DFT results

formula, symmetry, case, theory, remark, result
AgTaWO6, Ima2, -, r2SCAN+U, -, volume 15.4 Å³/atom
orthorhombic gadolinium scandate, -, -, r2SCAN, -, net moment 0.00 μB/atom
Bi2Te3-type indium(III) telluride, R-3m, (0001)-oriented surface, r2SCAN+rVV10, -, surface energy 0.18 J/m2
MgCo2(PO4)2, P21/c, temperature: 1600, PET-OMat, -, "difference between the largest and the smallest expansion along the cell's axes, from 300 K to 1600 K, in dynamics under a universal potential 24.1 10⁻⁶/K"
Pd8Zn2Sb, C2/m, (51-1)-oriented surface, the study of adsorption in HSE06 (starting from r2SCAN's structures), -, adsorption energy of H by HSE06 -0.52 eV; adsorption energy of S by HSE06 -0.898 eV; adsorption energy of H less that of S by HSE06 0.38 eV
Ti2Ni2In, P42/mnm, -, r2SCAN, -, bulk modulus 151 GPa
PtAu2Sn4, C2/m, -, r2SCAN+rVV10, -, shear modulus 33 GPa; Young's modulus 88 GPa
RbNa2Au3Bi2, R-3m, -, r2SCAN+rVV10, -, volume 27.4 Å³/atom
NaZnAs, P4/nmm, "(100) surface, against: CdTe", "band alignment (HSE06, as a correction to r2SCAN+rVV10)", -, barrier for electrons from CdTe by HSE06 1.38 eV; barrier for holes from CdTe by HSE06 -1.65 eV; limiting barrier from CdTe by HSE06 -1.65 eV
PdPt6Sb, Fm-3m, (331)-oriented surface, r2SCAN, -, surface energy 1.56 J/m2
LuTiSb, I4/mmm, -, r2SCAN, -, bulk modulus 82 GPa
ScAu2, I4/mmm, -, r2SCAN+rVV10, -, volume 18.1 Å³/atom
Ba4Bi3, I-43d, -, r2SCAN+rVV10, -, shear modulus 14 GPa; Young's modulus 36 GPa
GaSbO4 (gallium antimonate), Cmmm, -, LDA, -, volume 10.6 Å³/atom
Co4Ir3, R-3m, -, r2SCAN, -, shear modulus 145 GPa; Young's modulus 366 GPa
Ba2Ca2Bi2S, I4/mmm, -, r2SCAN+rVV10, -, net moment 0.00 μB/atom
BaPd2S4, P21/m, -, r2SCAN, -, energy of formation -1.01 eV/atom
SrNiAl4, Cmcm, "(041) surface, no spin", r2SCAN, -, surface energy 0.99 J/m2
NiSi8As8S7, P1, -, r2SCAN+rVV10, -, net moment 0.00 μB/atom
Ti3PtC, Imma, (031)-oriented surface, r2SCAN, -, work function 4.33 eV
rhombohedral K2Sn2O3, R-3m, -, r2SCAN, -, bulk modulus 33 GPa
AgC4N3 (silver tricyanomethanide), Ima2, (031)-oriented surface, r2SCAN+rVV10, perhaps lowered by a distortion, surface energy 0.38 J/m2
Sc4GeSe3, R-3m, -, r2SCAN+rVV10, -, shear modulus 51 GPa; Young's modulus 128 GPa
Sc2ZnGa5, P4/mmm, -, r2SCAN, -, shear modulus 63 GPa; Young's modulus 153 GPa
Cd2Ti3O8, C2/m, (100)-oriented surface, r2SCAN, -, surface energy 0.87 J/m2
La3Ga5O12 (lanthanum gallium garnet), Ia-3d, -, HSE06, -, volume 12.7 Å³/atom
scheelite SrWO4, I41/a, -, r2SCAN+rVV10, -, volume 14.4 Å³/atom
Tl2HgSiTe4, I-42m, (110) surface, r2SCAN, -, ionization energy 4.62 eV
Ba24Bi15SbO64, R3m, -, r2SCAN, -, volume 18.5 Å³/atom
L12 ScPt3, Pm-3m, (211) surface, r2SCAN+rVV10, -, work function 4.60 eV
Os2Si, Pnma, -, r2SCAN, -, energy of the cheapest swap of two unlike atoms 1.23 eV
Nb4N5, I4/m, (001)-oriented surface, the study of adsorption in HSE06 (starting from r2SCAN's structures), -, adsorption energy of H by HSE06 -0.13 eV